Simulation summary

crystal; symmetry; case; method; remark; smallest-magnitude principal value of the ⁶⁷Zn hyperfine tensor [MHz]; zinc-67 hyperfine interaction along the principal axis of intermediate coupling strength [MHz]; ⁶⁷Zn A-tensor principal value (largest by magnitude) [MHz]
InGaZnO4; P2/m, No. 10; platinum substituting for gallium (PtGa), Ga and Zn ordered in rows, charge +2, spin 1/2, about C1 symmetry, nucleus: Zn with 4 O at 1.94 to 2.10 Å, 3.51 Å from the atom with the most spin; HSE06; the isotropic part lacks core polarization; 0.70; -3.80; -4.46